Formula, Space group, Functional, Spectral width of the hyperbolic regime [eV], Average interband dielectric loss factor ε″ over the 800–2500 nm band
LaPd₂ZnAl, "P4/nmm, #129", r²SCAN, 0.00, 39